First-principles data

When the aqueous cleavage of the Si-H bond of Si(NH2)3-H (a cluster model of hydrogen-rich nitride or polysilazane) by OH⁻ (microsolvated by 3 extra waters, 1 mol/L etchant, associative route) is calculated with LC-ωPBE-D3(BJ)/SMD//B3LYP-D4 (remark: this method missed its lab check), the overall free-energy barrier ΔG‡ (25 °C, largest climb from the reactants or any earlier minimum) is 67.7 kJ/mol and the per-bond log10 TST rate (rate in s⁻¹) for 1 M etchant at T = 25 °C is 0.9.

When Si(OSiH3)(OH)2–CH3 + HF2⁻(aq) (Si–C cleavage, low-k SiCOH cluster model) (microsolvated by 3 extra waters, 1 mol/L etchant, associative route) is calculated with ωB97M-V/C-PCM//B3LYP-D4 (remark: this method missed its lab check), the overall free-energy barrier ΔG‡ (25 °C, largest climb from the reactants or any earlier minimum) is 163.2 kJ/mol and the per-bond log10 TST rate (rate in s⁻¹) for 1 M etchant at T = 25 °C is -15.8.

We ran ωB97M-V/SMD//B3LYP-D4 on aqueous Ge–Ge bond scission in the Ge model cluster GeH2(GeH3)–GeH3 by H3PO4 (direct mechanism with no adduct intermediate, 3 additional explicit waters, etchant concentration 1 mol/L) (remark: this method missed its lab check; ωB97M-V's barriers for Ge and SiGe are far above those from measured etch rates) and found that its overall free-energy barrier ΔG‡ (25 °C, largest climb from the reactants or any earlier minimum) is 169.1 kJ/mol, its per-bond log10 TST rate (rate in s⁻¹) for 1 M etchant at T = 25 °C is -16.8 and its log_10 of the per-bond second-order Eyring rate constant (M⁻¹ s⁻¹) at 25 °C in the dilute limit is -16.8.

When the aqueous cleavage of the Si-O bond of Si(OSiH3)2Cl-OSiH3 (a cluster model of SiO2) by OH⁻ (3 further explicit waters, etchant at 1 mol/L, associative path) is calculated with r2SCAN-D4/SMD//B3LYP-D4 (remark: this method missed its lab check), the overall free-energy barrier ΔG‡ (25 °C, largest climb from the reactants or any earlier minimum) is 58.3 kJ/mol and the per-bond log10 TST rate (rate in s⁻¹) for 1 M etchant at T = 25 °C is 2.6.

When aqueous H2O2/H3O⁺ oxidation of the Ga-P bond in the GaP model cluster Ga(OH)2(H2O)-PH2 (3 additional explicit water molecules, 1 M preassociated etchant, stepwise oxidation) is calculated with ωB97M-V/SMD//B3LYP-D4 (remark: this method missed its lab check; probably too high, as this functional overestimates saddles with a long O-O bond; the metal has fewer neighbors than in many solids, so may react far more easily than its film; the metal may hold too few waters; ωB97M-V's barriers on metals are below measured ones), the overall free-energy barrier ΔG‡ (25 °C, largest climb from the reactants or any earlier minimum) is 109.2 kJ/mol and the lg(k/s⁻¹) per bond from Eyring theory at 25 °C and c(preassociated etchant) = 1 mol/L is -6.3.

When wet-chemical Si-H bond oxidation by aqueous H2O2 in a Si(GeH3)(SiH3)(OH)-H cluster representing SiGe (3 additional explicit waters, etchant concentration 1 mol L⁻¹, via a stepwise oxidation mechanism, not the lowest route located) is calculated with LC-ωPBE-D3(BJ)/SMD//B3LYP-D4 (remark: this method missed its lab check), the overall free-energy barrier ΔG‡ (25 °C, largest climb from the reactants or any earlier minimum) is 147.2 kJ/mol.

When the aqueous cleavage of the Si-Si bond of SiH2(OH)-Si(OH)3 (a cluster model of silicon) by HF2⁻ (3 further explicit waters, etchant at 1 mol/L, an alternative to the lowest path found, associative path) is calculated with PBE0-D3(BJ)/SMD//B3LYP-D4 (remark: this method missed its lab check), the overall free-energy barrier ΔG‡ (25 °C, largest climb from the reactants or any earlier minimum) is 89.8 kJ/mol.

We ran ωB97M-V/C-PCM//B3LYP-D4 on the aqueous scission of the silicon–oxygen bond in SiF3-OSi(OH)2F (a molecular model for SiO2) by HF in the presence of H3O⁺ (3 more waters included explicitly, 1 mol dm⁻³ etchant with its components already associated, proceeds associatively, not by the lowest path found) (remark: this method missed its lab check) and found that its overall free-energy barrier ΔG‡ (25 °C, largest climb from the reactants or any earlier minimum) is 61.9 kJ/mol.

We ran LC-ωPBE-D3(BJ)/SMD//B3LYP-D4 on the reaction SiH(OH)2-SiH3 + HF2⁻ (Si-Si cleavage, aqueous, Si cluster model) (microsolvated by 3 extra waters, 1 mol/L etchant, associative route) (remark: this method missed its lab check) and found that its overall free-energy barrier ΔG‡ (25 °C, largest climb from the reactants or any earlier minimum) is 77.2 kJ/mol and its per-bond log10 TST rate (rate in s⁻¹) for 1 M etchant at T = 25 °C is -0.7.

When the scission of the Si-N bond of Si(NHSiH3)2(OH)-NHSiH3 (a Si3N4 model cluster) by HF2⁻ in aqueous solution (microsolvated by 3 extra waters, 1 mol/L etchant, associative route) is calculated with r2SCAN-D4/SMD//B3LYP-D4 (remark: this method missed its lab check; ωB97M-V's Si-N barriers are far below those from measured etch rates), the overall free-energy barrier ΔG‡ (25 °C, largest climb from the reactants or any earlier minimum) is 47.2 kJ/mol and the per-bond log10 TST rate (rate in s⁻¹) for 1 M etchant at T = 25 °C is 4.5.

When the Si–O bond-breaking step in the wet etching of SiO2 (modeled by the Si(OSiH3)F2-OSiH3 cluster) by aqueous HF with H3PO4 (associative reaction path, 1 M etchant as a preformed complex, 3 added explicit waters) is calculated with LC-ωPBE-D3(BJ)/SMD//B3LYP-D4 (remark: this method missed its lab check), the overall free-energy barrier ΔG‡ (25 °C, largest climb from the reactants or any earlier minimum) is 57.3 kJ/mol and the lg(k/s⁻¹) per bond from Eyring theory at 25 °C and c(preassociated etchant) = 1 mol/L is 2.8.

When cleavage of the Si–O bond in Si(OSiH3)2(CH3)-OSiH3, a molecular model of low-k organosilicate glass, by aqueous HCl (3 more waters included explicitly, 1 mol dm⁻³ etchant with its components already associated, proceeds associatively, not by the lowest path found) is calculated with ωB97M-V/SMD//B3LYP-D4 (remark: this method missed its lab check), the overall free-energy barrier ΔG‡ (25 °C, largest climb from the reactants or any earlier minimum) is 90.5 kJ/mol.

When the aqueous cleavage of the Si-O bond of Si(OH)-O at a corner of the prism Si6O9, on the edge between its two triangles, whose other corners bear H (a cluster model of SiO2) by water (3 additional explicit water molecules, pure water, associative mechanism) is calculated with ωB97M-V/C-PCM//B3LYP-D4 (remark: this method missed its lab check), the overall free-energy barrier ΔG‡ (25 °C, largest climb from the reactants or any earlier minimum) is 104.3 kJ/mol and the common logarithm of the transition-state theory (TST) rate per bond per second in pure water at 25 °C is -5.5.

We ran ωB97M-V/SMD//B3LYP-D4 on the aqueous reaction Si(NHSiH3)3-NH2 + HF + H3O⁺ (Si–N cleavage, silicon nitride cluster model) (associative reaction path, 1 M etchant as a preformed complex, 3 added explicit waters) (remark: this method missed its lab check; ωB97M-V's Si-N barriers are far below those from measured etch rates) and found that its overall free-energy barrier ΔG‡ (25 °C, largest climb from the reactants or any earlier minimum) is 40.6 kJ/mol and its lg(k/s⁻¹) per bond from Eyring theory at 25 °C and c(preassociated etchant) = 1 mol/L is 5.7.

When the aqueous cleavage of the Si-O bond of Si(OH)-O at a bridgehead of the cage Si(OSiH2O)3SiH (a cluster model of SiO2) by OH⁻ (3 further explicit waters, etchant at 1 mol/L, associative path) is calculated with PBE0-D3(BJ)/SMD//B3LYP-D4 (remark: this method missed its lab check), the overall free-energy barrier ΔG‡ (25 °C, largest climb from the reactants or any earlier minimum) is 64.8 kJ/mol and the per-bond log10 TST rate (rate in s⁻¹) for 1 M etchant at T = 25 °C is 1.4.

We ran PBE0-D3(BJ)/SMD//B3LYP-D4 on hydrolytic cleavage of the silicon–carbon bond in Si(CH2SiH3)F2-CH2SiH3 (a molecular model for SiC or SiCO) by liquid water (direct mechanism in pure water, no adduct, 3 extra explicit H2O) (remark: this method missed its lab check) and found that its overall free-energy barrier ΔG‡ (25 °C, largest climb from the reactants or any earlier minimum) is 164.7 kJ/mol and its common logarithm of the transition-state theory (TST) rate per bond per second in pure water at 25 °C is -16.1.

We ran DLPNO-CCSD(T)/CBS//B3LYP-D4 plus ωB97M-V/SMD solvation on the breaking of the Si-O bond of SiF2-O by HF under aqueous conditions in strained SiO2 modeled as the cyclic cluster SiF2O(SiH2O) (3 extra explicit H2O, [etchant] = 1 M, associative alternative to the lowest pathway found) (remark: this method missed its lab check; rough, as a constrained structure stands in for a saddle) and found that its overall free-energy barrier ΔG‡ (25 °C, largest climb from the reactants or any earlier minimum) is 38.5 kJ/mol.

We ran DLPNO-CCSD(T)/CBS//B3LYP-D4 plus ωB97M-V/SMD solvation on F⁻ attack on SiH3–OSiH3 (molecular model of hydrogen silsesquioxane) in water with cleavage of the Si–O bond (microsolvated by 3 extra waters, 1 mol/L etchant, associative route) (remark: this method missed its lab check; rough, as its top isn't a saddle) and found that its overall free-energy barrier ΔG‡ (25 °C, largest climb from the reactants or any earlier minimum) is 69.0 kJ/mol and its per-bond log10 TST rate (rate in s⁻¹) for 1 M etchant at T = 25 °C is 0.7.

We ran ωB97M-V/C-PCM//B3LYP-D4 on the reaction of the HF2⁻ ion with Si(SiH3)(SnH3)(OH)-H (a cluster model of SiGeSn) in water that breaks the Si-H bond (direct mechanism with no adduct intermediate, 3 additional explicit waters, etchant concentration 1 mol/L) (remark: this method missed its lab check; a lower path may exist) and found that its overall free-energy barrier ΔG‡ (25 °C, largest climb from the reactants or any earlier minimum) is 122.1 kJ/mol and its per-bond log10 TST rate (rate in s⁻¹) for 1 M etchant at T = 25 °C is -8.6.

We ran ωB97M-V/SMD//B3LYP-D4 on the Si–Si oxidation reaction between the ClO⁻ anion and the SiH(SiH3)2–SiH3 molecular cluster model of silicon in water (single-step oxidation in 1 M etchant, 3 extra water molecules treated explicitly) (remark: this method missed its lab check) and found that its overall free-energy barrier ΔG‡ (25 °C, largest climb from the reactants or any earlier minimum) is 55.6 kJ/mol, its per-bond log10 TST rate (rate in s⁻¹) for 1 M etchant at T = 25 °C is 3.0 and its log_10 of the per-bond second-order Eyring rate constant (M⁻¹ s⁻¹) at 25 °C in the dilute limit is 3.0.

We ran ωB97M-V/SMD//B3LYP-D4 on the cleavage of the Si–O bond in the Al silicate model cluster Si(OH)3-OAl(OH)2(H2O) by aqueous HF (microsolvated by 3 extra waters, 1 mol/L etchant, associative route) (remark: this method missed its lab check; the metal has fewer neighbors than in many solids, so may react far more easily than its film; the metal may hold too few waters; forms with a further bridge, which can be much lower, were left out) and found that its overall free-energy barrier ΔG‡ (25 °C, largest climb from the reactants or any earlier minimum) is 58.1 kJ/mol and its per-bond log10 TST rate (rate in s⁻¹) for 1 M etchant at T = 25 °C is 2.6.

When the aqueous cleavage of the Si-O bond of Si(CH2NH2)(OH)2-OSiH3 (a cluster model of a low-k film or a silane's monolayer) by HF with H3O⁺ (associative reaction path, 1 M etchant as a preformed complex, 3 added explicit waters) is calculated with LC-ωPBE-D3(BJ)/SMD//B3LYP-D4 (remark: this method missed its lab check), the overall free-energy barrier ΔG‡ (25 °C, largest climb from the reactants or any earlier minimum) is 22.2 kJ/mol and the lg(k/s⁻¹) per bond from Eyring theory at 25 °C and c(preassociated etchant) = 1 mol/L is 8.9.

We ran LC-ωPBE-D3(BJ)/SMD//B3LYP-D4 on the aqueous cleavage of the Si-Si bond of SiH3-SiH3 (a cluster model of silicon) by water (helped by F⁻) (direct mechanism with no adduct intermediate, 3 additional explicit waters, etchant concentration 1 mol/L) (remark: this method missed its lab check; rough, as its top isn't a saddle) and found that its overall free-energy barrier ΔG‡ (25 °C, largest climb from the reactants or any earlier minimum) is 122.8 kJ/mol and its per-bond log10 TST rate (rate in s⁻¹) for 1 M etchant at T = 25 °C is -8.7.

When the aqueous cleavage of the Ge-Si bond of Ge(SiH3)(OH)2-SiH3 (a cluster model of SiGe) by H3PO4 (3 further explicit waters, etchant at 1 mol/L, an alternative to the lowest path found, direct path with no adduct) is calculated with ωB97M-V/SMD//B3LYP-D4 (remark: this method missed its lab check; ωB97M-V's barriers for Ge and SiGe are far above those from measured etch rates), the overall free-energy barrier ΔG‡ (25 °C, largest climb from the reactants or any earlier minimum) is 164.7 kJ/mol.

When the aqueous ZrF3-OZr(OH)3 + OH⁻ reaction (Zr–O cleavage, ZrO2 cluster model) (extra explicit H2O: 3, etchant: 1 mol/L, reaction type: hydrolysis) is calculated with PBE0-D3(BJ)/SMD//B3LYP-D4 (remark: this method missed its lab check; the metal has fewer neighbors than in many solids, so may react far more easily than its film; the metal may hold too few waters; ωB97M-V's barriers on metals are below measured ones; forms with a further bridge, which can be much lower, were left out), the overall free-energy barrier ΔG‡ (25 °C, largest climb from the reactants or any earlier minimum) is 55.2 kJ/mol and the per-bond log10 TST rate (rate in s⁻¹) for 1 M etchant at T = 25 °C is 3.1.

We ran LC-ωPBE-D3(BJ)/SMD//B3LYP-D4 on the cleavage of the Si–N bond of the silicon nitride cluster model Si(NHSiH3)(NH2)2-NHSiH3 by H3PO4 in aqueous solution (microsolvated by 3 extra waters, 1 mol/L etchant, associative route) (remark: this method missed its lab check; probably overstates the barrier, as another protonated group would leave first; ωB97M-V's Si-N barriers are far below those from measured etch rates) and found that its Gibbs energy of activation at 25 °C taken as the largest increase from the reactants or any preceding minimum on or off the reaction path is 48.2 kJ/mol and its per-bond log10 TST rate (rate in s⁻¹) for 1 M etchant at T = 25 °C is 4.3.

When the aqueous cleavage of the Si-O bond of Si(OH)2(O⁻)-OSiH3 (a cluster model of SiO2 in an alkali) by OH⁻ (microsolvated by 3 extra waters, 1 mol/L etchant, associative route) is calculated with LC-ωPBE-D3(BJ)/SMD//B3LYP-D4 (remark: this method missed its lab check; continuum solvation is poor at so high a charge), the overall free-energy barrier ΔG‡ (25 °C, largest climb from the reactants or any earlier minimum) is 61.0 kJ/mol and the per-bond log10 TST rate (rate in s⁻¹) for 1 M etchant at T = 25 °C is 2.1.

We ran PBE0-D3(BJ)/SMD//B3LYP-D4 on the aqueous cleavage of the Zn-O bond of Zn(OH)(H2O)2-OGa(OH)2(H2O) (a cluster model of an oxide of In, Ga, Zn or Sn, such as IGZO or ITO) by HF with H3O⁺ (3 additional explicit water molecules, 1 M preassociated etchant, incoming ligand binds to the metal first) (remark: this method missed its lab check; the metal has fewer neighbors than in many solids, so may react far more easily than its film; the metal may hold too few waters; ωB97M-V's barriers on metals are below measured ones; forms with a further bridge, which can be much lower, were left out) and found that its overall free-energy barrier ΔG‡ (25 °C, largest climb from the reactants or any earlier minimum) is 23.0 kJ/mol and its lg(k/s⁻¹) per bond from Eyring theory at 25 °C and c(preassociated etchant) = 1 mol/L is 8.8.

We ran PBE0-D3(BJ)/SMD//B3LYP-D4 on the aqueous Si(OH)2F-CH2SiH3 + HF2⁻ reaction (Si-C bond broken, SiC or SiCO cluster model) (3 extra explicit H2O, [etchant] = 1 M, associative alternative to the lowest pathway found) (remark: this method missed its lab check) and found that its overall free-energy barrier ΔG‡ (25 °C, largest climb from the reactants or any earlier minimum) is 143.7 kJ/mol.

We ran PBE0-D3(BJ)/SMD//B3LYP-D4 on the rupture of the Si–O linkage of Si(OH)2F-OH by the F⁻ anion with water as solvent (microsolvated by 3 extra waters, 1 mol/L etchant, associative route) (remark: this method missed its lab check) and found that its overall free-energy barrier ΔG‡ (25 °C, largest climb from the reactants or any earlier minimum) is 73.3 kJ/mol and its per-bond log10 TST rate (rate in s⁻¹) for 1 M etchant at T = 25 °C is -0.1.

We ran r2SCAN-D4/SMD//B3LYP-D4 on the H2O2-induced oxidation in water of the Ga–Sb linkage in a GaCl2(H2O)–SbH2 cluster representing GaSb (extra explicit H2O: 3, etchant: 1 M, path: alternative to the lowest found, mechanism: one-step oxidation) (remark: this method missed its lab check; the metal has fewer neighbors than in many solids, so may react far more easily than its film; the metal may hold too few waters; ωB97M-V's barriers on metals are below measured ones) and found that its overall free-energy barrier ΔG‡ (25 °C, largest climb from the reactants or any earlier minimum) is 40.1 kJ/mol.

When the aqueous Si(OSiH3)2(OH)-OH + HF2⁻ reaction (Si–O cleavage, SiO2 cluster model) (microsolvated by 3 extra waters, 1 mol/L etchant, associative route) is calculated with ωB97M-V/SMD//B3LYP-D4 (remark: this method missed its lab check), the overall free-energy barrier ΔG‡ (25 °C, largest climb from the reactants or any earlier minimum) is 49.2 kJ/mol, the per-bond log10 TST rate (rate in s⁻¹) for 1 M etchant at T = 25 °C is 4.2 and the log_10 of the per-bond second-order Eyring rate constant (M⁻¹ s⁻¹) at 25 °C in the dilute limit is 4.2.